Calculated properties

When Ta₃Ga₂C in No. 213 is calculated with r²SCAN, the nearest-neighbour bond length d(Ta–C) is 2.20 Å and the first-neighbor distance r(Ga–Ga) is 2.61 Å. When CeNi₅Sn in No. 194 is calculated with r²SCAN, the first-neighbor distance r(Ni–Ni) is 2.42 Å, the nearest-neighbour bond length d(Ni–Sn) is 2.56 Å and the nearest-neighbour bond length d(Ce–Ni) is 2.80 Å. When LaInGaSn in No. 47 is calculated with r²SCAN, the nearest-neighbour bond length d(In–Sn) is 3.24 Å and the nearest-neighbour bond length d(La–Ga) is 3.24 Å. We ran r²SCAN on B2 TbMg and found that its nearest-neighbour bond length d(Tb–Mg) is 3.29 Å. When La₂AuSn₃ in No. 69 is calculated with r²SCAN, the nearest-neighbour bond length d(Au–Sn) is 2.64 Å and the nearest-neighbour bond length d(La–Sn) is 3.48 Å. We ran r²SCAN on TlScW2O8 in C2/c and found that its nearest-neighbour bond length d(W–O) is 1.80 Å, its nearest-neighbour bond length d(Sc–O) is 2.12 Å and its nearest-neighbour bond length d(Tl–O) is 2.73 Å. When Dy₂O₂Te in No. 139 is calculated with r²SCAN, the nearest-neighbour bond length d(Dy–O) is 2.24 Å and the nearest-neighbour bond length d(Dy–Te) is 3.43 Å. When TaW₂Mo in No. 216 is calculated with r²SCAN, the nearest-neighbour bond length d(Ta–Mo) is 2.76 Å, the nearest-neighbour bond length d(Ta–W) is 2.76 Å and the first-neighbor distance r(W–W) is 2.76 Å. We ran r²SCAN+rVV10 on C₁₄H₂₆N₄O₈S in No. 1 and found that its nearest-neighbour bond length d(H–N) is 1.02 Å, its nearest-neighbour bond length d(C–H) is 1.08 Å, its nearest-neighbour bond length d(C–O) is 1.21 Å and its nearest-neighbour bond length d(O–S) is 1.43 Å. When NbVW₆ in No. 65 is calculated with r²SCAN, the first-neighbor distance r(W–W) is 2.71 Å, the nearest-neighbour bond length d(V–W) is 2.72 Å and the nearest-neighbour bond length d(Nb–W) is 2.74 Å. When Na3MnSc2Se6 in C2/m is calculated with r²SCAN, the nearest-neighbour bond length d(Mn–Se) is 2.55 Å, the nearest-neighbour bond length d(Sc–Se) is 2.69 Å and the nearest-neighbour bond length d(Na–Se) is 2.93 Å. We ran r²SCAN+U on Rb3AcPu2O9 in C2 and found that its nearest-neighbour bond length d(Pu–O) is 1.93 Å, its nearest-neighbour bond length d(Ac–O) is 2.37 Å and its nearest-neighbour bond length d(Rb–O) is 3.02 Å.